Calculated properties

a pair of neutral Na and Ir atoms in vacuum (unrestricted formalism, lowest electronic state obtained) was studied in scalar-relativistic r2SCAN, where its Nα − Nβ at R = 0.6 Å equals 0.00, its Nα − Nβ at R = 1 Å equals 0.00, its Nα − Nβ at R = 1.1 Å equals 0.00, its Nα − Nβ at R = 1.2 Å equals 0.00, its Nα − Nβ at R = 1.3 Å equals 0.00 and its Nα − Nβ at R = 1.4 Å equals 0.00.

monoclinic (P21/c) ZrO2 with Ni on 9.38% of the cation sites and compensating vacancies on 4.69% of the O sites (stress-free, one quasi-random Zr29Ni3O61 cell) was studied in LDA (remark: not checked against measurements), where its smallest of the three pseudocubic lattice parameters equals 5.088 Å, its middle pseudocubic lattice parameter equals 5.127 Å and its pseudocubic long-axis length equals 5.248 Å.

orthorhombic Pt2Al (Pnma) (r²SCAN meta-GGA geometry, axes labelled c, a, b from longest to shortest) was studied in HSE06 + Boltzmann transport with a constant relaxation time (remark: the same calculation in r2SCAN missed its lab check on Hall coefficients for a constant mean free path; a component's sign depends on the scattering that is assumed), where its low-field ordinary Hall constant at 295 K for a field applied along the a direction (positive if hole-like) equals 3.12 ×10⁻¹⁰ m³/C, its initial slope dρ_H/dB of the ordinary Hall resistivity for B ∥ b at 295 K (negative if electron-like) equals 1.00 ×10⁻¹⁰ m³/C, its 295 K low-field ordinary Hall coefficient (B along c, electrons negative, holes positive) equals 3.25 ×10⁻¹⁰ m³/C and its 295 K ordinary Hall coeff. (low field, avg. over directions, − for electrons, + for holes) equals 2.46 ×10⁻¹⁰ m³/C.

the gas-phase dissociative ionization e⁻ + NHMe → CH3 + NH⁺ + 2 e⁻ (parent molecule: methylaminyl radical) was studied in r2SCAN-D4//ωB97X-D3(BJ) (remark: not checked against measurements; a ground state's spin is unsure), where its minimum energy thermochemically required for the reaction at 0 K equals 16.85 eV.

the gas-phase reaction HfCp2Cl2 + NH3 → HfCpCl2(NH2) + CpH was studied in ωB97M-V//PBE0-D3(BJ) (remark: not checked against measurements; the barrier from the reactants' complex may be much higher), where its apparent enthalpy barrier of the single step at 298 K, relative to infinitely separated reactants equals 131.1 kJ mol⁻¹, its single-step activation free energy from separated reactants at 298 K and 1 bar equals 174 kJ mol⁻¹, its single-step activation free energy from separated reactants at 500 K and 1 bar equals 205 kJ mol⁻¹ and its single-step activation free energy from separated reactants at 700 K and 1 bar equals 235 kJ mol⁻¹.

a vacant O site with hydrogen introduced, located close to where amorphous Al2O3 meets the (001) face of bixbyite In2O3 (5.2 Å deep in a-Al2O3, measured from interface 1) was studied in r²SCAN (remark: one site in one model; a nearby site is lower; a lower state of another sort isn't counted; a lower structure may be missing; the passivant doesn't stay bonded at the defect; includes a wider rearrangement of the stack; not checked against measurements), where its energy gain on capture of a free H atom (positive if bound) without change of the charge state +2 equals 2.96 eV, its binding energy with respect to free atomic hydrogen (positive if bound) for EF at the valence band edge of bixbyite-type In2O3 equals 8.06 eV, its binding energy with respect to free atomic hydrogen for a mid-gap Fermi level in bixbyite-type In2O3 (positive means favourable) equals 7.23 eV and its E_bind(H) (isolated-atom reference, exothermic positive, EF = E_CBM of bixbyite In2O3) equals 6.40 eV.

Within LDA, monoclinic (P21/c) ZrO2 with Si on 6.25% of the cation sites (clamped to the polar phase's (001) plane at -3% biaxial strain, in its own lowest orientation, one quasi-random Zr30Si2O64 cell) (remark: not checked against measurements) is found to have a mean static k value at fixed strain of 18.9, an ε⊥ at constant strain (long axis ∥ film normal, twofold axis in the film plane) of 15.9, an average ion-clamped dielectric constant ε∞ of 5.25, a smallest eigenvalue of the static εr tensor at zero strain change of 15.8, a middle eigenvalue of the static dielectric tensor at fixed strain of 19.6 and a highest principal component of the static clamped-strain permittivity of 21.1.

InGaZnO4 (R3m) with Zr on 25% of the Ga sites (3.1×10²¹ cm⁻³) (crystal with Ga and Zn in separate layers, periodic array of neutral dopants, at the undoped r2SCAN lattice, no spin-orbit coupling) was studied in TASK on r2SCAN geometries (remark: not checked against measurements), where its free electrons per dopant equals 1.

orthorhombic ScNiB4 (Pbam) (after r2SCAN structural relaxation, unit cell with c < a < b) was studied in HSE06 + Boltzmann transport with a constant mean free path (remark: the same calculation in r2SCAN missed its lab check; the mean Hall coefficient's sign depends on the scattering that is assumed; so anisotropic that a polycrystal's value can lie far from the mean), where its low-field ordinary Hall constant at 295 K for a field applied along the a direction (positive if hole-like) equals -4.22 ×10⁻¹⁰ m³/C, its initial slope dρ_H/dB of the ordinary Hall resistivity for B ∥ b at 295 K (negative if electron-like) equals -4.04 ×10⁻¹⁰ m³/C, its 295 K low-field ordinary Hall coefficient (B along c, electrons negative, holes positive) equals 1.35 ×10⁻¹⁰ m³/C and its 295 K ordinary Hall coeff. (low field, avg. over directions, − for electrons, + for holes) equals -2.30 ×10⁻¹⁰ m³/C.

Within rev-vdW-DF2, Ru(C2H5)Cl(CO)3* + H* -> RuCl(CO)3* + C2H6* on Ru (0001) (remark: this method puts whole depositions too far uphill; a ligand is bound by another atom than usual) is found to have an energy change of the surface reaction, each species adsorbed on its own of -0.39 eV.

Within harmonic transition-state theory on rev-vdW-DF2, cyclo[C(CHCH)CHCHCHCH]* → cyclo[C(CHC)CHCHCHCH]* + H* on Co(0001) (remark: this method missed its lab check on barriers) is found to have a log10 k_fwd (s⁻¹) at 200 °C of 9.2, a log10 k_fwd (s⁻¹) at 300 °C of 9.9, a log10 k_fwd (s⁻¹) at 400 °C of 10.4 and a log10 of the reverse reaction rate per site in s⁻¹ at unit coverages and 300 °C of 8.8.

gaseous GeMe2(SiH3) (name: dimethyl(silyl)germanium) was studied in ωB97X-D3(BJ), where its E_ZPE equals 2.669 eV.

the gas-phase ion-pair formation e⁻ + AlOBr → AlBr⁺ + O⁻ + e⁻ was studied in ωB97M-V//ωB97X-D3(BJ) (remark: not checked against measurements), where its minimum energy thermochemically required for the reaction at 0 K equals 11.83 eV.

Within r²SCAN, C at the coincidence interface of Mo(110) with N-terminated wurtzite AlN(000-1) (one solute atom per 0.84 nm², matched at 6:5 surface cells, rotated by 19.5°, AlN strained by 1.4% and -0.6%) (remark: this method missed its lab check; an idealized interface, with no sites tried inside the AlN) is found to have an effect of solute on work of separation, per solute atom, Rice-Wang (positive = cohesion-enhancing, negative = embrittling), Mo-side fracture surface carrying the solute of -0.35 eV and a change in work of separation per unit area (solute on the Mo fracture surface) of -0.07 J m-2.

Within r2SCAN molecular dynamics, one impact of a neutral 25 eV Ar atom on F-terminated Si(100)-(2×1) (one F per dimer atom) (incident along the normal, aimed at a point 0.1 Å from the middle of the widest gap between the top atoms, on a line that passes 1.89 Å from Si 1.2 Å below the top and 0.15 Å from Si 2.5 Å below the top, slab at 0 K) (remark: one trajectory, not a mean) is found to have a closest approach d_min of the incident particle to any F atom of 2.71 Å, a closest approach d_min of the incident particle to any Si atom of 1.61 Å, a highest recoil energy among the slab's silicon atoms of 11.71 eV and a highest recoil energy among the slab's fluorine atoms of 0.31 eV.

Within r2SCAN+rVV10, AlEt3 adsorbed on α-quartz SiO2(0001) with 9.7 geminal silanols per nm² (molecular adsorption, coverage 0.70 nm⁻²) is found to have a sum of the net atomic Bader charges over the adsorbate of 0.06 e and an adsorbate-induced shift of the vacuum level of 0.21 eV.